Calculated properties

Hf₆MnRu₅ [Immm]
functional: DFT (r2SCAN)
permittivity at 633 nm (ε1): 14
permittivity at 633 nm (ε2): 26

Mn₆Sn₂CN [P4/mmm]
functional: DFT (r2SCAN)
colour CIELAB (L*): 74
colour CIELAB (a*): 1
colour CIELAB (b*): 4
colour CIELAB (C*): 4

ScAm₂NbO₆ [P2₁/c]
functional: hybrid DFT (HSE06)
theoretical band gap: 0.87 eV

AgSe [C2/c]
functional: DFT (r2SCAN)
states at the Fermi level: 0.35 per eV per atom

AgSnO(AsO4) [C2/c]
functional: DFT (r2SCAN)
distance to the next valence band: 0.22 eV

Nb4WMo5 [P4/mmm]
functional: DFT (r2SCAN)
nearest neighbours (W–Mo): 2.75 Å
nearest neighbours (Nb–Mo): 2.78 Å

Ba₄Ti₃O₁₀ [Fmm2]
functional: r²SCAN shifted to the HSE06 gap
refractive index at long wavelengths: 2.16
electronic permittivity: 4.67
refractive index at 589 nm: 2.23
birefringence at long wavelengths: 0.066
birefringence at 589 nm: 0.079
Abbe number: 23

HgGeF₃ [P1̄]
functional: r²SCAN+rVV10
electron mass (at 5° from c): 0.098 m_e
electron mass (at 27° from [11−1]): 1.4 m_e
electron mass (at 15° from the normal to the ac plane): 4.0 m_e

RbAgRuBr₆ [C2]
functional: r²SCAN+rVV10
electron mass (normal to the bc plane): 10 m_e
electron mass (along c): 39 m_e
electron mass (along b): 47 m_e

LaRuGa3 [Pm-3m]
functional: DFT (r2SCAN)
states at the Fermi level: 0.25 per eV per atom

RbKZn₂Sb₂ [P3̄m1]
functional: r²SCAN+rVV10
nearest neighbours (Zn–Sb): 2.61 Å
nearest neighbours (K–Zn): 3.66 Å
nearest neighbours (Rb–Sb): 3.81 Å

Fe₃Sb₂O₄Br₄ [Cmce]
functional: r²SCAN+U+rVV10
magnetic moment: 0.00 μB/atom

Ba₆SbAs₂I₃ [C2/m]
functional: r²SCAN+rVV10
theoretical least direct gap: 1.34 eV
theoretical band gap with spin-orbit coupling: 1.25 eV

Na₂MnZr₂Te₆ [C2/m]
functional: r²SCAN+rVV10
magnetic moment: 0.00 μB/atom

Rb₃NpSb₂Te₆ [C2/m]
functional: r²SCAN+rVV10 shifted to the HSE06 gap
refractive index at 589 nm (perpendicular to the ab plane): 3.21
refractive index at 589 nm (at 7° from b): 4.14
refractive index at 589 nm (at 7° from a): 4.19

Y₂Rh₄AlGe₃ [P4̄m2]
functional: DFT (r2SCAN)
remark: metallic, and in good metals electrons carry most of the heat
bulk over shear modulus: 4.42
longitudinal sound speed: 4.97 km/s
transverse sound speed: 2.07 km/s
mean sound speed: 2.35 km/s
Debye temperature: 269 K
minimum lattice thermal conductivity: 0.75 W/(m K)

C₈H₅NO₄ [Pna2₁]
functional: r²SCAN+rVV10
mean Bader charge (C): 0.30 e
mean Bader charge (H): 0.13 e
mean Bader charge (O): -0.84 e
mean Bader charge (N): 0.36 e

MnInCl₂F [P4/mmm]
functional: r²SCAN+U
electron effective mass: 0.29 m_e

CsAgHBr₃ [C2/m]
functional: r²SCAN+rVV10
volume: 31.2 Å³/atom

Ba₃Ag₂Ge₂ [C2/m]
functional: DFT (r2SCAN)
wavelength (dip in reflectance): 720 nm
reflectance (dip in reflectance): 41 %

Sc₄Au₅Al [P4/mmm]
functional: DFT (r2SCAN)
field gradient Vzz (Al): -1.72 ×10²¹ V/m²
field gradient's asymmetry (Al): 0.00
quadrupole coupling size (Al): 6.10 MHz
highest NQR line (Al): 1.83 MHz

Ti2VIr2CuAl2 [P-4m2]
functional: DFT (r2SCAN)
interband ε2 (3 eV): 21
interband ε2 (5 eV): 13

Sc₄TiSb₅ [I4/mmm], recoil-free γ-ray resonance absorption by antimony-121
functional: DFT (r2SCAN)
mean isomer shift against InSb: 1.27 mm/s

MgAu2Zn2Ga2 [C2/m]
functional: DFT (r2SCAN)
elastic constant (C44): 13.5 GPa
elastic constant (C55): 14.8 GPa
elastic constant (C66): 25.5 GPa
elastic constant (C15): 8.4 GPa
elastic constant (C25): -9.3 GPa
elastic constant (C35): 0.0 GPa

GaCrTe₃ [P2₁/m]
functional: r²SCAN+rVV10
sizes of spin moments (with spin-orbit coupling, Cr): 3.19 μB

MgRu₃Si₂ [P4/mmm]
functional: DFT (r2SCAN)
states at the Fermi level: 0.68 per eV per atom

Ti₂PdAl [P4/mmm]
functional: DFT (r2SCAN)
plasma frequency: 4.29 eV
rms Fermi velocity: 4.45 ×10⁵ m/s
resistivity times mean free path: 12.5 ×10⁻¹⁶ Ω m²
lowest plasma frequency: 3.44 eV
highest plasma frequency: 4.66 eV
resistivity times mean free path along best axis: 10.4 ×10⁻¹⁶ Ω m²

Na2Cu2TiTe4 [C2/m]
functional: r²SCAN+rVV10
theoretical band gap with spin-orbit coupling: 0.00 eV

Sr₅Rh₂ [C2/c]
functional: DFT (r2SCAN)
shear modulus: 14.0 GPa
Young's modulus: 35.8 GPa
Poisson ratio: 0.28
density: 4.46 g/cm³
hydrostatic bulk modulus: 26.8 GPa
universal anisotropy index: 0.38

C28H22Ag2Cl2O8 [P-1]
functional: r²SCAN+rVV10
field gradient Vzz (Ag): 7.20 ×10²¹ V/m²
field gradient's asymmetry (Ag): 0.62
field gradient Vzz (Cl): 1.45 ×10²¹ V/m²
field gradient's asymmetry (Cl): 0.37
quadrupole coupling size (Cl): 2.86 MHz
highest NQR line (Cl): 1.46 MHz

CoCr₄Te₈ [P3̄m1]
functional: DFT (r2SCAN)
volume: 25.2 Å³/atom

Ag₅Au₂Ga₂ [C2/m]
functional: DFT (r2SCAN)
permittivity at 633 nm (ε1): -17
permittivity at 633 nm (ε2): 11